{"formula": "Al2S3", "sg": "I41md", "case": "on the lattice of Al2Se3", "xc": "DFT (PBEsol)", "shear modulus (Hill average) [GPa]": 18.33, "Young's modulus (Hill average) [GPa]": 42.17, "elastic constant C11 [GPa]": 59.86, "elastic constant C12 [GPa]": 0.97, "elastic constant C13 [GPa]": 4.68}